First-principles data

| crystal | symmetry | case | functional | result |
|---|---|---|---|---|
| Ge5Si | P31m | - | rev-vdW-DF2 | calculated energy of the lowest unoccupied state relative to the highest occupied state 0.000 eV |
| trigonal W$_{3}$MoS$_{5}$Te$_{3}$ | P3m1 | selenium-on-tellurium substitution ($\mathrm{Se_{Te}}$) (site 1 of 3), 1 out of 9 | HSE12s+SOC | calculated energy of the lowest unoccupied state relative to the highest occupied state 0.041 eV |
| monoclinic In$_{3}$Ga$_{3}$N$_{2}$As$_{4}$ | Cm | - | HSE | calculated energy of the lowest unoccupied state relative to the highest occupied state 0.029 eV |
| hexagonal W$_{3}$Se$_{2}$Te$_{4}$ | P-6m2 | phosphorus-on-tellurium substitution ($\mathrm{P_{Te}}$) (site 1 of 2), 1 out of 16 | HSE | calculated energy of the lowest unoccupied state relative to the highest occupied state 0.000 eV |
| rhombohedral Ga$_{8}$NP$_{7}$ | R3 | - | SG4 | calculated energy of the lowest unoccupied state relative to the highest occupied state 0.000 eV |
| In2Ga2P3As | Pm | neutral Ga-on-P antisite (site 3 of 6), 32-atom cell | HSE | calculated energy of the lowest unoccupied state relative to the highest occupied state 0.000 eV |
| triclinic CdSnSe$_{2}$ | P-1 | neutral interstitial hydrogen atom ($\mathrm{H_{i}}$), 24-atom supercell | r2SCAN+D3(BJ) | calculated energy of the lowest unoccupied state relative to the highest occupied state 0.000 eV |
| CaPb4S5 | I4/m | neutral S vacancy (next to 2 Ca and 4 Pb), 40-atom cell | GGA-PBEsol | calculated energy of the lowest unoccupied state relative to the highest occupied state 0.416 eV |
| trigonal HfZr$_{2}$SnSe$_{8}$ | P-3m1 | niobium-on-hafnium substitution ($\mathrm{Nb_{Hf}}$), 1 out of 4 | DSH | calculated energy of the lowest unoccupied state relative to the highest occupied state 0.000 eV; maximum spin magnetic moment on a single atom 0.701 μ_B |
| orthorhombic Rb$_{2}$ZnGe | Cmcm | neutral missing zinc atom ($\mathrm{v_{Zn}}$), 32-atom supercell | vdW-DF3-opt2 | calculated energy of the lowest unoccupied state relative to the highest occupied state 0.000 eV |
| Cd2Hg3Zn2Te7 | Cm | - | vdW-DF3-opt1 | calculated energy of the lowest unoccupied state relative to the highest occupied state 0.000 eV |
| CuSO3 | C2/m | Se substituting for O (2-fold site), 1 in 18 | HISS | calculated energy of the lowest unoccupied state relative to the highest occupied state 3.123 eV; total spin magnetic moment of the cell 0.000 μ_B; maximum spin magnetic moment on a single atom 0.778 μ_B |